First-principles data

dissociative electron ionisation of an isolated CF2ClCF2Cl molecule into CF2ClCFCl⁺, atomic fluorine and 2 outgoing electrons, parent molecule: 1,2-dichlorotetrafluoroethane by ωB97M-V//ωB97X-D3(BJ) → 0 K thermochemical threshold energy 13.57 eV